{"compound": "monoclinic ordered Ga0.5Al0.5PO4", "space_group": "C2, No. 5", "method": "HSE", "computed least direct gap [eV]": 6.98, "computed band gap with spin-orbit coupling [eV]": 6.98}
{"compound": "TlAgFe2Br8", "space_group": "C2/m", "method": "HSE", "computed least direct gap [eV]": 2.29, "computed band gap with spin-orbit coupling [eV]": 2.27}
{"compound": "triclinic Cs3Rb2VF9", "space_group": "P-1, No. 2", "method": "r2SCAN+U", "computed least direct gap [eV]": 1.51}
{"compound": "monoclinic Na2LaSmS4", "space_group": "P2/m, No. 10", "method": "HSE", "remark": "4f levels left out", "computed least direct gap [eV]": 3.29}